DFT results

(010) Ga$_{5}$Ge surface (Cmmm, No. 65), 11.9 Å thick layer
functional: DFT (PBEsol)
remark: doubtful
DOS within ~0.2 eV of E$_{F}$: 0.405 states/eV per atom

selenium (Se) (Pm-3m, No. 221), (111) facet, 12.9 Å thick layer
functional: vdW-DF3-opt1
remark: doubtful
DOS within ~0.2 eV of E$_{F}$: 0.442 states/eV per atom

Ta$_{8}$Rh, (110)-cut slab, roughly 14 angstroms thick
functional: HSE06 hybrid DFT
DOS within ~0.2 eV of E$_{F}$: 0.697 states/eV per atom

(100) Sc$_{5}$In$_{2}$Al surface (I4/mmm, No. 139), 6.7 Å thick layer
functional: DFT-LDA
DOS within ~0.2 eV of E$_{F}$: 1.461 states/eV per atom

Mn$_{2}$Ga$_{2}$Si, (0001)-cut slab, ~10 Å thick, indexed on the ordered crystal's axes, outermost Ga replaced by In
functional: r2SCAN meta-GGA
DOS within ~0.2 eV of E$_{F}$: 0.575 states/eV per atom
spin polarization near E$_{F}$: -43.39 %
largest single-site spin moment (m$_{max}$): 3.094 μB

(010) CoIn$_{2}$ surface (Fddd, No. 70), 9.4 Å thick layer
functional: r2SCAN meta-GGA
DOS within ~0.2 eV of E$_{F}$: 0.435 states/eV per atom
spin polarization near E$_{F}$: -22.39 %
largest single-site spin moment (m$_{max}$): 1.445 μB

(110) IrCoGa$_{2}$ surface (P4/mmm, No. 123), 4.2 Å thick layer
functional: DFT-LDA
DOS within ~0.2 eV of E$_{F}$: 1.290 states/eV per atom
spin polarization near E$_{F}$: -57.89 %
largest single-site spin moment (m$_{max}$): 1.121 μB

(110) Ru$_{2}$NiCu surface (P4/mmm, No. 123), 7.2 Å thick layer
functional: r2SCAN+rVV10
DOS within ~0.2 eV of E$_{F}$: 1.639 states/eV per atom

Ti2CuH2 (I4/mmm), (100) surface, 6.2 Å film
functional: HSE06 hybrid DFT
DOS within ~0.2 eV of E$_{F}$: 0.336 states/eV per atom

(110) MgTaNi$_{2}$ surface (P4/mmm, No. 123), 4.3 Å thick layer
functional: HSE06 hybrid DFT
DOS within ~0.2 eV of E$_{F}$: 0.475 states/eV per atom

(11-20) ZrPtGe surface (P6$_{3}$mc, No. 186), 6.4 Å thick layer
functional: r2SCAN meta-GGA
DOS within ~0.2 eV of E$_{F}$: 0.739 states/eV per atom

In$_{3}$PAs$_{2}$ (P-3m1, No. 164)
functional: HISS
remark: doubtful
DOS within ~0.2 eV of E$_{F}$: 0.393 states/eV per atom

(100) MnFe$_{2}$Ni$_{3}$ surface (P4/nmm, No. 129), 10.4 Å thick layer
functional: r2SCAN meta-GGA
DOS within ~0.2 eV of E$_{F}$: 0.645 states/eV per atom
spin polarization near E$_{F}$: -58.49 %
largest single-site spin moment (m$_{max}$): 4.207 μB

RuIr (P-3m1), (10-10) surface, 9.4 Å film
functional: DFT (PBEsol)
DOS within ~0.2 eV of E$_{F}$: 1.347 states/eV per atom

(110) TaNb$_{2}$Al surface (P4/mmm, No. 123), 9.5 Å thick layer
functional: optPBE-vdW
DOS within ~0.2 eV of E$_{F}$: 0.972 states/eV per atom

Y$_{7}$Pd$_{2}$S$_{2}$, (010)-cut slab, ~15 Å thick, indexed on the ordered crystal's axes, outermost Y replaced by Bi
functional: r2SCAN meta-GGA
DOS within ~0.2 eV of E$_{F}$: 0.931 states/eV per atom

WIr$_{3}$Co$_{2}$, (110)-cut slab, ~8 Å thick, indexed on the ordered crystal's axes, outermost Co replaced by Ni
functional: HSE06 hybrid DFT
DOS within ~0.2 eV of E$_{F}$: 0.416 states/eV per atom
spin polarization near E$_{F}$: 4.69 %
largest single-site spin moment (m$_{max}$): 2.228 μB

(110) VRh$_{8}$ surface (I4/mmm, No. 139), 11.3 Å thick layer
functional: DFT (PBEsol)
DOS within ~0.2 eV of E$_{F}$: 1.336 states/eV per atom

(100) Hf$_{2}$CoAu surface (P2$_{1}$/m, No. 11), 10.0 Å thick layer
functional: DFT (PBEsol)
DOS within ~0.2 eV of E$_{F}$: 0.906 states/eV per atom

La$_{2}$Ni$_{2}$Zn (Immm, No. 71)
functional: MS1
DOS within ~0.2 eV of E$_{F}$: 0.742 states/eV per atom

(11-20) VMoMnFeAl surface (R3m, No. 160), 8.1 Å thick layer
functional: DFT-LDA
DOS within ~0.2 eV of E$_{F}$: 0.917 states/eV per atom

(101) Ba$_{2}$Zn surface (I4/mcm, No. 140), 5.5 Å thick layer
functional: optPBE-vdW
DOS within ~0.2 eV of E$_{F}$: 1.850 states/eV per atom

(11-20) CoAuSn$_{4}$ surface (R-3m, No. 166), 13.4 Å thick layer
functional: HSE06 hybrid DFT
DOS within ~0.2 eV of E$_{F}$: 0.332 states/eV per atom

(001) Cu$_{2}$ZrTe$_{3}$ surface (C2/m, No. 12), 21.4 Å thick layer
functional: r2SCAN meta-GGA
DOS within ~0.2 eV of E$_{F}$: 0.059 states/eV per atom